DFT results

1. glassy In2O3, O atom (bonded to 4 In; 3.90 Å from the defect) at an O vacancy with one H 3.3 Å away (charge -1; as H on metal; the missing O was bonded to 3 In; the metals nearest to the vacant site are In at 1.4 Å, In at 1.9 Å, In at 2.3 Å, In at 3.1 Å and In at 3.8 Å): HSE06 on r²SCAN geometries (remark: such values missed their lab check; a learned potential made the glass; metals trap two of the electrons, and in HSE06 such forms are almost never as stable as charge +1) ¹⁷O C_Q 2.88 MHz
2. amorphous indium-gallium oxide (1:5 In:Ga), Ga atom (bonded to 4 O; 3.96 Å from the defect) at an O vacancy (charge 0; the missing O was bonded to 1 In and 2 Ga; nearest metals Ga at 1.3 Å, Ga at 1.4 Å, In at 2.6 Å, Ga at 3.3 Å and In at 3.7 Å): r2SCAN (remark: such values missed their lab check; a learned potential made the glass; the sign means little, as η is near 1) C_Q(⁷¹Ga) 15.4 MHz, asymmetry parameter of the nuclear quadrupole interaction 0.91
3. surface step SiH2I2* → SiH2I* + I* on the Ni termination of δ-Ni2Si(100) (cell axes b < a < c) covered beforehand with 2.9 CH2CHCH2 per nm², lateral cell area: 1.05 nm²: harmonic transition-state theory on r²SCAN+rVV10//rev-vdW-DF2 (remark: the same calculation in rev-vdW-DF2 missed its lab check on clean surfaces' barriers; the barrier may be too high, as the path starts above the reactants' lowest state; the saddle has no imaginary mode on a rigid slab; the layer rearranges into a higher form than its reference, and a lower one may exist; the barrier may be too low, as DFT didn't follow the whole path) log10(s_r) at 300 °C, with s_r the reactive sticking coefficient without blocking by the layer 0.0
4. otherwise hydrogen-covered silicon (001)-(2×1) surface with SB steps in the rebonded configuration, reaction Br* + H* → HBr(g) (recombinative desorption) at the two atoms of the upper terrace's last dimer (Si-Br and Ge-H), lateral cell area of 4.73 nm²: HSE06-D3(BJ)//r²SCAN+rVV10 with a ωB97M-V cluster correction (remark: not checked against measurements) reaction energy with products at infinite separation 2.82 eV